Computed values

Sr2Co2O5 (Cm) by r2SCAN+U -> E_hull 57 meV per atom, ρ 4.96 g cm⁻³
AgInHfS4 (Imma) by r²SCAN -> ΔH_f -1.09 eV atom⁻¹
YCoSn (P-62m) by r²SCAN -> DOS at the Fermi level 0.46 per eV per atom
SrCuIn (C2/m) by r²SCAN -> Cu 3d electron count per atom (filled states) 9.8, mean energy of the filled copper 3d states measured from the Fermi level -3.13 eV, In 5s electron count per atom (filled states) 1.5, mean energy of the filled indium 5s states measured from the Fermi level -5.44 eV, In 5p electron count per atom (filled states) 2.8, mean energy of the filled indium 5p states measured from the Fermi level -1.89 eV
Yb4Bi3O12 (P1) by r²SCAN -> magnitude of the Yb spin magnetic moment with spin-orbit coupling 0.83 μB
Ni2RhTe2 (P2_1/m) by r²SCAN -> volume 18.1 A^3/atom
SrCuAu4Sn2 (R-3m) by r²SCAN -> nearest-neighbour bond length d(Cu–Au) 2.70 angstrom, nearest-neighbour bond length d(Au–Sn) 2.71 angstrom, nearest-neighbour bond length d(Sr–Au) 3.34 angstrom
Bi2GeTe4 (R-3m) by r2SCAN+rVV10 -> Pugh's ductility index (B/G) 1.46, longitudinal wave velocity 2.91 km/s, transverse elastic wave velocity v_t 1.74 km/s, average speed of sound 1.93 km/s, Debye temp. 180 K, lower limit of lattice thermal conductivity 0.35 W/m-K
BaTiS4 (C2/c) by r2SCAN+rVV10 -> closest S–S contact distance 2.07 angstrom, nearest-neighbour bond length d(Ti–S) 2.23 angstrom, nearest-neighbour bond length d(Ba–S) 3.13 angstrom
TaNb3Ga2C2 (P3m1) by r²SCAN -> average interband ε₂ between 800 and 2500 nm 24
Ca2NiIr3 (R-3m) by r²SCAN -> lightness (L*) 86, CIE a* 2, yellowness (b*) 3, colour coordinate C* (CIELAB) 4
MgRh3 (Imm2) by r²SCAN -> interband part of Im ε(ω) at a photon energy of 0.5 eV 96, interband part of Im ε(ω) at a photon energy of 0.75 eV 86, interband part of Im ε(ω) at a photon energy of 1 eV 64, interband part of Im ε(ω) at a photon energy of 1.25 eV 48, interband part of Im ε(ω) at a photon energy of 1.5 eV 41, interband part of Im ε(ω) at a photon energy of 2 eV 32
Ca3In (P63/mmc) by r²SCAN -> d(log moment)/d(log volume) -0.35, bulk modulus B 27.5 GPa
RbSrAs (P4/nmm) by r2SCAN+rVV10 -> zz component of the Rb electric-field-gradient tensor in its principal axis system -2.36 ×10²¹ V/m², asymmetry parameter of the electric field gradient at Rb 0.00, magnitude of the Rb quadrupole coupling constant 7.60 MHz, highest ν_NQR(Rb) 3.80 MHz, zz component of the Sr electric-field-gradient tensor in its principal axis system 4.08 ×10²¹ V/m², asymmetry parameter of the electric field gradient at Sr 0.00
NbCoRuGa (F-43m) by r²SCAN -> second-order elastic constant C11 282 GPa, second-order elastic constant C12 183 GPa, second-order elastic constant C44 113 GPa
Y2Bi2O7 (P2_1) by r²SCAN -> conduction-band effective mass 4.50 mₑ
K2Ni(NO3)4 (Cc) by r2SCAN+U -> nearest-neighbour bond length d(N–O) 1.22 angstrom, nearest-neighbour bond length d(Ni–O) 2.04 angstrom, nearest-neighbour bond length d(K–O) 2.74 angstrom
K2BaBe2F8 (R-3m) by r²SCAN -> zz component of the K electric-field-gradient tensor in its principal axis system -0.38 ×10²¹ V/m², asymmetry parameter of the electric field gradient at K 0.00, magnitude of the K quadrupole coupling constant 0.555 MHz, highest ν_NQR(K) 0.277 MHz, zz component of the Ba electric-field-gradient tensor in its principal axis system -17.0 ×10²¹ V/m², asymmetry parameter of the electric field gradient at Ba 0.00
TlBaNpS4 (I4mm) by r2SCAN+rVV10 -> ΔH_f -1.50 eV atom⁻¹
NiRuIr (Ama2) by r²SCAN -> Ni 3d projected DOS at the Fermi level (states/eV per Ni atom) 1.24, Ru 4d projected DOS at the Fermi level (states/eV per Ru atom) 1.27, Ir 5d projected DOS at the Fermi level (states/eV per Ir atom) 0.97
SrIrCuGa (R3m) by r²SCAN -> reflectance at 450 nm 48 %, reflectance at 550 nm 52 %, reflectance at 633 nm 57 %, reflectance at 650 nm 58 %
NbRhCuGa (F-43m) by r²SCAN -> conduction-band effective mass 1.10 mₑ
V2Cr4Zn3C3 (C2/c) by r²SCAN -> plasma frequency ω_p 1.74 eV, Fermi velocity v_F (rms) 1.62 ×10⁵ m/s, ρ·λ 28.0 ×10⁻¹⁶ Ω m², lowest plasma frequency ω_p 0.61 eV, maximum plasma energy ħω_p 2.21 eV, ρλ along the most favorable axis 18.3 ×10⁻¹⁶ Ω m²
MgCr7(SO4)12 (P1) by r2SCAN+U -> DOS at the Fermi level 0.22 per eV per atom